First-principles data

Pt(CH₃)₂* → Pt(CH₃)* + CH₃* on Si-terminated PtSi(011) (b < a < c)
functional: harmonic transition-state theory on r2SCAN+rVV10//rev-vdW-DF2
remark: the same calculation in rev-vdW-DF2 missed its lab check on barriers; a pose with a barely broken bond is lower; the barrier may be too low, as DFT didn't follow the whole path; an earlier saddle may be higher
log10 of the forward rate constant in s⁻¹ (200 °C): 13.0
log10 of the forward rate constant in s⁻¹ (300 °C): 13.1
log10 of the forward rate constant in s⁻¹ (400 °C): 13.1